Relaxed structures from a DFT study of Hf(NMe2)4 adsorbed on β-Si3N4(10-10) with 4.5 NH2 and 4.5 NH per nm²

They can include metastable forms and reference structures, such as a clean host or a free molecule. Learned potentials proposed many of the starting structures, and made any amorphous part.

A slab (C8H54HfN58Si36), relaxed in r2SCAN+rVV10 with the first 48 atoms held:
157
Lattice="11.5584 0 0 -1.5723 11.451 0 0 0 33" pbc="T T F"
H 10.957 0.417 5
H 8.768 2.325 5
H 6.58 4.234 5
H 4.391 6.143 5
H 2.203 8.051 5
H 0.014 9.96 5
H 4.838 0.961 6.159
H 2.649 2.869 6.159
H 0.461 4.778 6.159
H 9.831 6.686 6.159
H 7.642 8.595 6.159
H 5.454 10.504 6.159
Si 10.872 0.317 6.477
Si 8.683 2.225 6.477
Si 6.495 4.134 6.477
Si 4.306 6.042 6.477
Si 2.118 7.951 6.477
Si -0.071 9.859 6.477
N 5.232 0.477 6.955
N 9.247 0.663 6.975
N 3.044 2.386 6.955
N 7.058 2.571 6.975
N 0.855 4.294 6.955
N 4.87 4.48 6.975
N 10.225 6.203 6.955
N 2.681 6.388 6.975
N 8.037 8.111 6.955
N 0.493 8.297 6.975
N 5.848 10.02 6.955
N 9.863 10.205 6.975
N 0.355 1.511 7.179
N 9.725 3.42 7.179
N 7.536 5.328 7.179
N 5.348 7.237 7.179
N 3.159 9.145 7.179
N 0.971 11.054 7.179
Si 1.998 1.187 7.629
Si -0.191 3.095 7.629
Si 9.18 5.003 7.629
Si 6.991 6.912 7.629
Si 4.803 8.82 7.629
Si 2.614 10.729 7.629
Si 6.138 1.516 7.997
Si 3.95 3.425 7.997
Si 1.761 5.333 7.997
Si -0.427 7.242 7.997
Si 8.943 9.15 7.997
Si 6.754 11.059 7.997
N 7.249 0.597 8.947
N 5.063 2.51 8.946
N 2.875 4.418 8.946
N 0.686 6.323 8.939
N 10.059 8.238 8.944
N 7.872 10.144 8.95
N 2.123 1.265 9.361
N -0.062 3.181 9.357
N 9.305 5.087 9.354
N 7.109 6.993 9.355
N 4.925 8.904 9.358
N 2.736 10.807 9.36
Si 3.254 0.359 10.311
Si 1.059 2.267 10.31
Si 10.425 4.171 10.308
Si 8.235 6.076 10.306
Si 6.051 7.989 10.312
Si 3.866 9.898 10.312
Si 7.378 0.738 10.673
Si 5.195 2.652 10.672
Si 3.005 4.548 10.672
Si 0.81 6.45 10.658
Si 10.178 8.364 10.67
Si 7.995 10.277 10.678
N 9.015 0.406 11.144
N 6.829 2.318 11.141
N 2.443 6.127 11.142
N 0.263 8.031 11.12
N 4.64 4.23 11.151
N 9.637 9.943 11.168
N 4.146 1.443 11.295
N 1.963 3.338 11.306
N -0.223 5.243 11.29
N 9.143 7.156 11.273
N 6.95 9.071 11.293
N 4.758 10.982 11.297
N 0.165 1.229 11.376
N 9.538 3.139 11.379
N 7.35 5.047 11.38
N 5.157 6.963 11.39
N 2.974 8.864 11.394
N 0.79 10.77 11.396
Si 10.089 1.564 11.848
Si 3.522 7.276 11.846
Si 1.328 9.187 11.816
Si -0.848 11.11 11.845
Si 7.907 3.471 11.86
Si 5.723 5.383 11.866
H 2.318 2.896 12.145
H 4.427 1.067 12.191
H 0.061 4.848 12.176
H 9.322 6.854 12.22
H 7.175 8.728 12.218
H 4.995 10.63 12.214
N 3.445 6.966 13.54
N 1.17 8.903 13.549
N 10.023 1.293 13.555
N 7.854 3.188 13.559
N 5.708 5.117 13.57
N -0.898 11.005 13.595
H 1.968 11.39 13.621
H 8.195 7.807 13.689
H 0.884 7.937 13.684
H 10.01 6.14 13.78
H 9.088 1.449 13.92
H 9.716 11.299 13.878
H 1.294 0.272 13.982
H 6.943 3.4 13.955
H 4.823 5.361 13.996
H 2.584 6.688 13.982
H 2.063 9.004 14.023
H 10.655 1.864 14.106
H 8.554 3.687 14.096
H 6.451 5.587 14.075
H 4.012 7.496 14.187
C 3.811 0.196 14.649
C 8.574 8.233 14.637
H 8.332 9.3 14.646
H 3.879 1.299 14.705
C 10.277 6.607 14.749
N 9.991 8.017 14.812
H 3.273 11.281 14.821
H -0.218 6.413 14.924
H 7.979 7.757 15.44
Hf -0.229 9.586 15.413
H 9.722 6.034 15.517
N 1.289 11.098 15.576
H 2.783 8.998 16.096
H 0.617 1.054 16.204
H 10.425 0.907 16.51
H 2.762 7.259 16.502
N 0.879 8.24 16.563
N 9.957 10.552 16.621
C 2.313 8.243 16.734
C 11.422 0.532 16.8
C 3.203 0.061 16.924
H 3.164 1.157 17.043
H 7.958 10.172 17.224
H 2.651 11.2 17.208
H 0.659 6.258 17.302
H 9.062 8.792 17.337
H -0.8 7.26 17.358
C 0.284 7.282 17.472
C 8.993 9.874 17.461
H 0.94 11.075 17.65
H 2.608 8.473 17.77
H 0.017 0.827 17.85
H 0.506 7.529 18.522
H 9.153 10.101 18.527

A slab (C8H54HfN58Si36), relaxed in r2SCAN+rVV10 with the first 48 atoms held:
157
Lattice="11.5584 0 0 -1.5723 11.451 0 0 0 33" pbc="T T F"
H 10.957 0.417 5
H 8.768 2.325 5
H 6.58 4.234 5
H 4.391 6.143 5
H 2.203 8.051 5
H 0.014 9.96 5
H 4.838 0.961 6.159
H 2.649 2.869 6.159
H 0.461 4.778 6.159
H 9.831 6.686 6.159
H 7.642 8.595 6.159
H 5.454 10.504 6.159
Si 10.872 0.317 6.477
Si 8.683 2.225 6.477
Si 6.495 4.134 6.477
Si 4.306 6.042 6.477
Si 2.118 7.951 6.477
Si -0.071 9.859 6.477
N 5.232 0.477 6.955
N 9.247 0.663 6.975
N 3.044 2.386 6.955
N 7.058 2.571 6.975
N 0.855 4.294 6.955
N 4.87 4.48 6.975
N 10.225 6.203 6.955
N 2.681 6.388 6.975
N 8.037 8.111 6.955
N 0.493 8.297 6.975
N 5.848 10.02 6.955
N 9.863 10.205 6.975
N 0.355 1.511 7.179
N 9.725 3.42 7.179
N 7.536 5.328 7.179
N 5.348 7.237 7.179
N 3.159 9.145 7.179
N 0.971 11.054 7.179
Si 1.998 1.187 7.629
Si -0.191 3.095 7.629
Si 9.18 5.003 7.629
Si 6.991 6.912 7.629
Si 4.803 8.82 7.629
Si 2.614 10.729 7.629
Si 6.138 1.516 7.997
Si 3.95 3.425 7.997
Si 1.761 5.333 7.997
Si -0.427 7.242 7.997
Si 8.943 9.15 7.997
Si 6.754 11.059 7.997
N 7.249 0.599 8.946
N 5.064 2.511 8.946
N 2.874 4.413 8.94
N 0.684 6.324 8.943
N 10.065 8.239 8.949
N 7.87 10.142 8.947
N 2.12 1.269 9.361
N -0.066 3.181 9.358
N 9.296 5.083 9.354
N 7.108 6.994 9.356
N 4.928 8.906 9.357
N 2.735 10.81 9.362
Si 3.249 0.362 10.31
Si 1.053 2.266 10.312
Si 10.42 4.171 10.308
Si 8.234 6.078 10.307
Si 6.049 7.99 10.311
Si 3.865 9.898 10.31
Si 7.377 0.738 10.672
Si 5.195 2.648 10.671
Si 3 4.538 10.662
Si 0.81 6.452 10.665
Si 10.187 8.362 10.679
Si 7.992 10.275 10.674
N 9.014 0.405 11.138
N 6.828 2.319 11.143
N 2.448 6.114 11.116
N 4.635 4.224 11.15
N 0.273 8.031 11.162
N 9.633 9.94 11.156
N 4.153 1.435 11.301
N 1.969 3.328 11.306
N -0.224 5.243 11.279
N 9.143 7.156 11.274
N 6.945 9.071 11.298
N 4.757 10.981 11.302
N 0.159 1.231 11.382
N 9.532 3.143 11.383
N 7.342 5.054 11.387
N 5.15 6.963 11.387
N 2.972 8.857 11.38
N 0.778 10.782 11.391
Si 3.506 7.271 11.824
Si 1.332 9.21 11.837
Si -0.861 11.107 11.84
Si 10.081 1.566 11.852
Si 7.902 3.476 11.864
Si 5.711 5.385 11.856
H 2.34 2.871 12.13
H 4.494 1.012 12.154
H -0.063 4.942 12.23
H 9.312 6.868 12.227
H 7.198 8.709 12.208
H 5.064 10.578 12.178
N 3.253 7.011 13.511
N 9.995 1.288 13.553
N 7.85 3.204 13.566
N 5.674 5.121 13.562
N 1.27 9.119 13.586
N -0.97 10.96 13.585
H 3.147 0.44 13.736
H 10.012 6.053 13.723
H 8.138 7.632 13.68
H 2.761 6.191 13.828
H 9.613 11.166 13.834
H 9.064 1.475 13.917
H 1.698 8.227 13.854
H 1.121 0.275 14.018
H 6.944 3.436 13.96
H 4.772 5.2 14.006
H 1.914 9.813 13.97
H 10.649 1.813 14.122
H 8.558 3.702 14.094
H 6.348 5.653 14.1
H 3.831 7.405 14.237
C 8.529 8.069 14.619
C 10.326 6.542 14.667
N 9.96 7.935 14.741
H 8.227 9.119 14.654
C 3.357 0.64 14.794
H -0.15 6.419 14.756
H 4.458 0.603 14.918
H 3.083 1.7 14.978
H 7.991 7.548 15.435
Hf -0.281 9.507 15.372
H 9.861 5.946 15.476
N 1.089 11.175 15.657
H 2.741 9.067 16.082
H 0.381 0.92 16.212
H 10.198 0.67 16.497
H 2.795 7.33 16.491
N 0.873 8.226 16.539
N 9.827 10.376 16.578
C 2.303 8.294 16.72
C 11.211 0.343 16.788
C 2.972 0.048 17.036
H 7.851 9.88 17.177
H 2.481 11.429 17.245
H 2.667 1.075 17.299
H 0.728 6.234 17.263
H -0.77 7.175 17.321
H 9.028 8.561 17.271
C 0.312 7.241 17.439
C 8.902 9.636 17.408
H 0.885 10.818 17.718
H 11.339 0.621 17.847
H 2.578 8.537 17.759
H 0.519 7.488 18.492
H 9.051 9.858 18.476

A slab (C8H54HfN58Si36), relaxed in r2SCAN+rVV10 with the first 48 atoms held:
157
Lattice="11.5584 0 0 -1.5723 11.451 0 0 0 33" pbc="T T F"
H 10.957 0.417 5
H 8.768 2.325 5
H 6.58 4.234 5
H 4.391 6.143 5
H 2.203 8.051 5
H 0.014 9.96 5
H 4.838 0.961 6.159
H 2.649 2.869 6.159
H 0.461 4.778 6.159
H 9.831 6.686 6.159
H 7.642 8.595 6.159
H 5.454 10.504 6.159
Si 10.872 0.317 6.477
Si 8.683 2.225 6.477
Si 6.495 4.134 6.477
Si 4.306 6.042 6.477
Si 2.118 7.951 6.477
Si -0.071 9.859 6.477
N 5.232 0.477 6.955
N 9.247 0.663 6.975
N 3.044 2.386 6.955
N 7.058 2.571 6.975
N 0.855 4.294 6.955
N 4.87 4.48 6.975
N 10.225 6.203 6.955
N 2.681 6.388 6.975
N 8.037 8.111 6.955
N 0.493 8.297 6.975
N 5.848 10.02 6.955
N 9.863 10.205 6.975
N 0.355 1.511 7.179
N 9.725 3.42 7.179
N 7.536 5.328 7.179
N 5.348 7.237 7.179
N 3.159 9.145 7.179
N 0.971 11.054 7.179
Si 1.998 1.187 7.629
Si -0.191 3.095 7.629
Si 9.18 5.003 7.629
Si 6.991 6.912 7.629
Si 4.803 8.82 7.629
Si 2.614 10.729 7.629
Si 6.138 1.516 7.997
Si 3.95 3.425 7.997
Si 1.761 5.333 7.997
Si -0.427 7.242 7.997
Si 8.943 9.15 7.997
Si 6.754 11.059 7.997
N 7.249 0.597 8.947
N 5.063 2.51 8.946
N 2.875 4.418 8.946
N 0.686 6.323 8.939
N 10.059 8.238 8.945
N 7.872 10.144 8.95
N 2.123 1.265 9.36
N -0.062 3.181 9.357
N 9.305 5.087 9.354
N 7.109 6.993 9.355
N 4.925 8.903 9.358
N 2.736 10.807 9.36
Si 3.254 0.36 10.311
Si 1.059 2.267 10.309
Si 10.424 4.172 10.308
Si 8.235 6.077 10.306
Si 6.051 7.99 10.312
Si 3.866 9.899 10.312
Si 7.378 0.739 10.673
Si 5.195 2.652 10.672
Si 3.005 4.548 10.673
Si 0.81 6.45 10.658
Si 10.178 8.365 10.67
Si 7.995 10.277 10.678
N 9.015 0.406 11.144
N 6.829 2.319 11.141
N 2.443 6.127 11.142
N 0.264 8.031 11.12
N 4.64 4.23 11.151
N 9.637 9.943 11.168
N 4.147 1.443 11.295
N 1.963 3.339 11.306
N -0.223 5.244 11.29
N 9.143 7.156 11.273
N 6.95 9.071 11.293
N 4.758 10.983 11.296
N 0.165 1.23 11.375
N 9.538 3.14 11.379
N 7.35 5.048 11.38
N 5.157 6.964 11.391
N 2.973 8.865 11.395
N 0.79 10.77 11.396
Si 10.089 1.565 11.847
Si 3.522 7.276 11.847
Si 1.328 9.187 11.816
Si -0.848 11.11 11.845
Si 7.907 3.471 11.86
Si 5.723 5.384 11.867
H 2.315 2.899 12.147
H 4.423 1.071 12.193
H 0.059 4.849 12.177
H 9.321 6.854 12.22
H 7.172 8.73 12.219
H 4.992 10.632 12.215
N 3.444 6.967 13.54
N 1.169 8.906 13.55
N 10.022 1.293 13.554
N 7.854 3.188 13.559
N 5.708 5.117 13.57
N -0.899 11.008 13.594
H 1.955 11.401 13.616
H 8.198 7.817 13.685
H 0.881 7.94 13.686
H 10.011 6.148 13.786
H 9.087 1.449 13.919
H 9.714 11.3 13.877
H 1.291 0.277 13.98
H 6.943 3.4 13.955
H 4.822 5.36 13.996
H 2.583 6.688 13.982
H 2.061 9.007 14.024
H 10.654 1.863 14.107
H 8.554 3.687 14.097
H 6.45 5.587 14.076
H 4.011 7.496 14.188
C 3.797 0.216 14.642
C 8.572 8.244 14.635
H 8.332 9.311 14.64
H 3.845 1.321 14.694
C 10.272 6.615 14.757
N 9.988 8.026 14.816
H 3.266 11.321 14.811
H -0.225 6.42 14.939
H 7.973 7.77 15.435
Hf -0.229 9.594 15.415
H 9.711 6.044 15.521
N 1.289 11.105 15.575
H 2.782 9.001 16.099
H 0.626 1.064 16.202
H 10.434 0.924 16.509
H 2.757 7.263 16.509
N 0.877 8.249 16.569
N 9.957 10.565 16.62
C 2.31 8.249 16.739
C 11.429 0.545 16.799
C 3.206 0.07 16.921
H 3.152 1.165 17.041
H 7.955 10.195 17.215
H 2.659 11.223 17.198
H 0.648 6.272 17.318
H 9.051 8.809 17.333
H -0.807 7.281 17.369
C 0.278 7.299 17.482
C 8.987 9.892 17.457
H 0.953 11.074 17.65
H 0.026 0.839 17.849
H 2.606 8.481 17.775
H 0.502 7.55 18.531
H 9.145 10.118 18.523

A slab (C8H54HfN58Si36), relaxed in r2SCAN+rVV10 with the first 48 atoms held:
157
Lattice="11.5584 0 0 -1.5723 11.451 0 0 0 33" pbc="T T F"
H 10.957 0.417 5
H 8.768 2.325 5
H 6.58 4.234 5
H 4.391 6.143 5
H 2.203 8.051 5
H 0.014 9.96 5
H 4.838 0.961 6.159
H 2.649 2.869 6.159
H 0.461 4.778 6.159
H 9.831 6.686 6.159
H 7.642 8.595 6.159
H 5.454 10.504 6.159
Si 10.872 0.317 6.477
Si 8.683 2.225 6.477
Si 6.495 4.134 6.477
Si 4.306 6.042 6.477
Si 2.118 7.951 6.477
Si -0.071 9.859 6.477
N 5.232 0.477 6.955
N 9.247 0.663 6.975
N 3.044 2.386 6.955
N 7.058 2.571 6.975
N 0.855 4.294 6.955
N 4.87 4.48 6.975
N 10.225 6.203 6.955
N 2.681 6.388 6.975
N 8.037 8.111 6.955
N 0.493 8.297 6.975
N 5.848 10.02 6.955
N 9.863 10.205 6.975
N 0.355 1.511 7.179
N 9.725 3.42 7.179
N 7.536 5.328 7.179
N 5.348 7.237 7.179
N 3.159 9.145 7.179
N 0.971 11.054 7.179
Si 1.998 1.187 7.629
Si -0.191 3.095 7.629
Si 9.18 5.003 7.629
Si 6.991 6.912 7.629
Si 4.803 8.82 7.629
Si 2.614 10.729 7.629
Si 6.138 1.516 7.997
Si 3.95 3.425 7.997
Si 1.761 5.333 7.997
Si -0.427 7.242 7.997
Si 8.943 9.15 7.997
Si 6.754 11.059 7.997
N 7.25 0.597 8.944
N 5.064 2.51 8.944
N 2.875 4.418 8.946
N 0.687 6.327 8.942
N 10.059 8.239 8.944
N 7.873 10.143 8.95
N 2.118 1.263 9.36
N -0.064 3.181 9.358
N 9.306 5.086 9.355
N 7.11 6.994 9.357
N 4.925 8.902 9.36
N 2.732 10.803 9.36
Si 3.252 0.358 10.311
Si 1.059 2.267 10.31
Si 10.426 4.173 10.312
Si 8.235 6.075 10.305
Si 6.053 7.991 10.315
Si 3.866 9.899 10.314
Si 7.382 0.74 10.668
Si 5.197 2.651 10.669
Si 3.006 4.551 10.671
Si 0.811 6.456 10.662
Si 10.182 8.365 10.666
Si 7.998 10.28 10.678
N 9.021 0.41 11.134
N 6.832 2.32 11.136
N 4.641 4.23 11.147
N 2.445 6.13 11.143
N 0.265 8.04 11.128
N 9.643 9.944 11.173
N 4.149 1.444 11.281
N 1.956 3.347 11.302
N -0.226 5.249 11.302
N 9.146 7.151 11.276
N 6.963 9.064 11.297
N 4.772 10.978 11.286
N 0.17 1.235 11.386
N 9.54 3.14 11.384
N 7.351 5.048 11.383
N 5.16 6.964 11.395
N 2.976 8.869 11.406
N 0.793 10.777 11.405
Si 1.334 9.197 11.838
Si 10.089 1.563 11.855
Si 7.908 3.469 11.86
Si 5.722 5.381 11.865
Si 3.524 7.279 11.85
Si -0.842 11.116 11.852
H 0.126 4.803 12.139
H 4.364 1.109 12.211
H 2.271 2.934 12.171
H 9.385 6.785 12.187
H 7.214 8.697 12.205
H 4.967 10.659 12.224
H 9.805 8.52 13.449
N 3.441 6.97 13.543
N 10.001 1.272 13.554
N 7.847 3.181 13.558
N 5.697 5.102 13.567
N 1.186 8.931 13.571
N -0.894 11.025 13.611
H 3.236 11.314 13.594
H 2.993 1.817 13.742
H 0.645 8.093 13.768
H 1.048 0.478 13.914
H 9.069 1.453 13.915
H 9.682 11.082 13.891
H 6.935 3.391 13.952
H 4.803 5.319 13.989
H 2.586 6.675 13.985
H 2.097 8.791 13.997
H 10.655 1.784 14.134
H 8.55 3.662 14.105
H 6.426 5.574 14.088
H 4.028 7.468 14.198
H 9.688 6.942 14.27
C 9.569 8.04 14.4
H 8.484 8.199 14.576
C 3.078 11.326 14.69
C 2.994 1.56 14.822
N 3.293 0.175 15.075
H 5.368 0.608 15.096
H 3.376 10.341 15.064
H 2.013 1.827 15.23
H 3.73 2.238 15.286
N -1.175 8.564 15.449
Hf 0.292 10.104 15.525
H 1.055 7.098 16.022
H 8.885 10.632 16.195
H 2.779 7.207 16.473
N 1.668 9.009 16.639
H 10.455 0.89 16.679
H 10.127 6.889 16.735
C 1.762 7.57 16.712
C 10 7.986 16.721
N -0.789 11.376 16.752
C 9.328 11.352 16.886
H 8.943 8.187 16.962
H 3.628 9.29 17.404
H 0.942 1.893 17.529
H -0.952 8.396 17.533
H 2.562 10.703 17.494
H 2.436 0.938 17.556
C 2.588 9.615 17.58
C 1.353 0.879 17.679
H 1.534 7.186 17.72
H 9.013 11.077 17.905
H 2.346 9.349 18.62
H 1.143 0.608 18.725

A slab (C8H54HfN58Si36), relaxed in r2SCAN+rVV10 with the first 48 atoms held:
157
Lattice="11.5584 0 0 -1.5723 11.451 0 0 0 33" pbc="T T F"
H 10.957 0.417 5
H 8.768 2.325 5
H 6.58 4.234 5
H 4.391 6.143 5
H 2.203 8.051 5
H 0.014 9.96 5
H 4.838 0.961 6.159
H 2.649 2.869 6.159
H 0.461 4.778 6.159
H 9.831 6.686 6.159
H 7.642 8.595 6.159
H 5.454 10.504 6.159
Si 10.872 0.317 6.477
Si 8.683 2.225 6.477
Si 6.495 4.134 6.477
Si 4.306 6.042 6.477
Si 2.118 7.951 6.477
Si -0.071 9.859 6.477
N 5.232 0.477 6.955
N 9.247 0.663 6.975
N 3.044 2.386 6.955
N 7.058 2.571 6.975
N 0.855 4.294 6.955
N 4.87 4.48 6.975
N 10.225 6.203 6.955
N 2.681 6.388 6.975
N 8.037 8.111 6.955
N 0.493 8.297 6.975
N 5.848 10.02 6.955
N 9.863 10.205 6.975
N 0.355 1.511 7.179
N 9.725 3.42 7.179
N 7.536 5.328 7.179
N 5.348 7.237 7.179
N 3.159 9.145 7.179
N 0.971 11.054 7.179
Si 1.998 1.187 7.629
Si -0.191 3.095 7.629
Si 9.18 5.003 7.629
Si 6.991 6.912 7.629
Si 4.803 8.82 7.629
Si 2.614 10.729 7.629
Si 6.138 1.516 7.997
Si 3.95 3.425 7.997
Si 1.761 5.333 7.997
Si -0.427 7.242 7.997
Si 8.943 9.15 7.997
Si 6.754 11.059 7.997
N 7.252 0.604 8.943
N 5.063 2.508 8.947
N 2.875 4.417 8.941
N 0.683 6.324 8.943
N 10.055 8.233 8.944
N 7.865 10.14 8.944
N 2.123 1.263 9.36
N -0.062 3.174 9.358
N 9.309 5.087 9.358
N 7.118 6.996 9.358
N 4.927 8.898 9.36
N 2.739 10.806 9.361
Si 3.236 0.338 10.314
Si 1.05 2.248 10.31
Si 10.424 4.162 10.307
Si 8.235 6.072 10.307
Si 6.043 7.976 10.312
Si 3.853 9.882 10.313
Si 7.37 0.725 10.669
Si 5.18 2.629 10.675
Si 2.99 4.541 10.666
Si 0.803 6.452 10.669
Si 10.176 8.36 10.671
Si 7.986 10.265 10.669
N 9.002 0.388 11.142
N 4.621 4.203 11.147
N 2.436 6.116 11.133
N 0.251 8.026 11.147
N 9.619 9.935 11.141
N 6.814 2.297 11.16
N 4.144 1.412 11.31
N 1.954 3.326 11.301
N -0.234 5.235 11.309
N 9.136 7.145 11.308
N 6.945 9.052 11.311
N 4.763 10.958 11.305
N 0.159 1.209 11.376
N 9.529 3.115 11.359
N 7.335 5.029 11.359
N 5.151 6.934 11.374
N 2.966 8.843 11.381
N 0.774 10.752 11.381
Si 10.085 1.542 11.841
Si 7.904 3.461 11.842
Si 5.707 5.356 11.841
Si 3.517 7.261 11.848
Si 1.334 9.177 11.86
Si -0.856 11.082 11.857
H 4.525 0.943 12.124
H 2.352 2.858 12.104
H 0.161 4.769 12.117
H 9.524 6.683 12.122
H 7.335 8.59 12.123
H 5.192 10.473 12.084
N 10.017 1.287 13.552
N 7.887 3.251 13.558
N 5.651 5.083 13.552
N 3.453 6.967 13.551
N 1.281 8.907 13.564
N -0.926 10.811 13.56
H 6.148 0.939 13.717
H 9.106 1.545 13.924
H 1.454 2.148 13.911
H 4.724 5.286 13.919
H 2.551 7.245 13.931
H 0.36 9.107 13.945
H 9.717 11.047 13.934
H 3.221 2.215 13.983
H 6.998 3.544 13.956
H 8.63 3.751 14.033
H 4.556 9.789 13.979
H 10.718 1.809 14.066
H 6.317 5.639 14.078
H 4.168 7.461 14.07
H 1.957 9.444 14.1
H -0.222 11.299 14.108
C 2.311 2.317 14.581
C 6.015 0.958 14.807
H 2.251 3.36 14.929
H 5.456 1.873 15.047
C 4.489 10.017 15.054
H 7.014 1.066 15.255
N 3.753 11.232 15.303
H 5.52 10.082 15.436
H 3.997 9.173 15.544
N 2.321 1.379 15.68
H 0.22 1.176 15.944
H -0.466 9.882 16.141
H 0.199 8.26 16.353
Hf 3.75 0.184 16.506
C 1.124 1.473 16.497
C 0.119 9.254 16.817
H 0.964 2.492 16.881
N 1.425 9.828 17.057
H 1.19 0.803 17.366
H 2.403 8.003 17.494
H -0.451 9.134 17.752
C 2.224 8.996 17.934
H 6.416 0.107 17.969
N 4.577 1.109 18.133
H 3.201 9.453 18.123
C 5.912 0.829 18.617
H 6.532 1.739 18.643
H 2.914 2.318 18.572
H 1.741 8.842 18.91
C 3.917 2.102 18.95
H 4.473 3.052 18.965
H 5.902 0.417 19.639
H 3.815 1.772 19.996

A slab (H30N54Si36), relaxed in r2SCAN+rVV10 with the first 48 atoms held:
120
Lattice="11.5584 0 0 -1.5723 11.451 0 0 0 26" pbc="T T F"
H 10.957 0.417 5
H 8.768 2.325 5
H 6.58 4.234 5
H 4.391 6.143 5
H 2.203 8.051 5
H 0.014 9.96 5
H 4.838 0.961 6.159
H 2.649 2.869 6.159
H 0.461 4.778 6.159
H 9.831 6.686 6.159
H 7.642 8.595 6.159
H 5.454 10.504 6.159
Si 10.872 0.317 6.477
Si 8.683 2.225 6.477
Si 6.495 4.134 6.477
Si 4.306 6.042 6.477
Si 2.118 7.951 6.477
Si -0.071 9.859 6.477
N 5.232 0.477 6.955
N 9.247 0.663 6.975
N 3.044 2.386 6.955
N 7.058 2.571 6.975
N 0.855 4.294 6.955
N 4.87 4.48 6.975
N 10.225 6.203 6.955
N 2.681 6.388 6.975
N 8.037 8.111 6.955
N 0.493 8.297 6.975
N 5.848 10.02 6.955
N 9.863 10.205 6.975
N 0.355 1.511 7.179
N 9.725 3.42 7.179
N 7.536 5.328 7.179
N 5.348 7.237 7.179
N 3.159 9.145 7.179
N 0.971 11.054 7.179
Si 1.998 1.187 7.629
Si -0.191 3.095 7.629
Si 9.18 5.003 7.629
Si 6.991 6.912 7.629
Si 4.803 8.82 7.629
Si 2.614 10.729 7.629
Si 6.138 1.516 7.997
Si 3.95 3.425 7.997
Si 1.761 5.333 7.997
Si -0.427 7.242 7.997
Si 8.943 9.15 7.997
Si 6.754 11.059 7.997
N 7.25 0.6 8.945
N 5.062 2.508 8.945
N 2.873 4.417 8.944
N 0.685 6.325 8.945
N 10.055 8.233 8.945
N 7.866 10.142 8.944
N 2.126 1.268 9.358
N -0.063 3.176 9.358
N 9.307 5.084 9.358
N 7.119 6.993 9.358
N 4.93 8.901 9.358
N 2.742 10.81 9.358
Si 3.24 0.343 10.309
Si 1.052 2.251 10.31
Si 10.422 4.16 10.31
Si 8.233 6.068 10.309
Si 6.045 7.977 10.309
Si 3.856 9.885 10.309
Si 7.368 0.724 10.671
Si 5.18 2.632 10.671
Si 2.992 4.54 10.671
Si 0.803 6.449 10.671
Si 10.173 8.357 10.671
Si 7.984 10.266 10.671
N 9.001 0.39 11.145
N 6.813 2.298 11.146
N 4.624 4.206 11.145
N 2.436 6.115 11.145
N 0.248 8.024 11.145
N 9.617 9.932 11.146
N 4.142 1.417 11.308
N 1.953 3.326 11.309
N -0.235 5.234 11.308
N 9.135 7.142 11.308
N 6.946 9.051 11.308
N 4.758 10.959 11.308
N 0.158 1.208 11.367
N 9.528 3.117 11.368
N 7.339 5.026 11.368
N 5.151 6.934 11.367
N 2.962 8.843 11.368
N 0.774 10.751 11.367
Si 10.086 1.542 11.844
Si 7.898 3.451 11.845
Si 5.709 5.359 11.844
Si 3.521 7.268 11.844
Si 1.333 9.177 11.844
Si -0.856 11.085 11.844
H 4.53 0.955 12.122
H 2.34 2.865 12.123
H 0.152 4.773 12.122
H 9.522 6.681 12.122
H 7.332 8.591 12.123
H 5.145 10.498 12.122
N 10.036 1.282 13.553
N 7.848 3.191 13.554
N 5.659 5.1 13.553
N 3.472 7.009 13.554
N 1.282 8.917 13.553
N -0.903 10.826 13.553
H 9.127 1.523 13.938
H 6.94 3.434 13.939
H 4.75 5.339 13.938
H 2.565 7.254 13.94
H 0.372 9.157 13.938
H 9.747 11.067 13.941
H 10.743 1.794 14.069
H 8.555 3.703 14.069
H 6.365 5.612 14.069
H 4.181 7.519 14.068
H 1.986 9.433 14.069
H -0.195 11.335 14.068
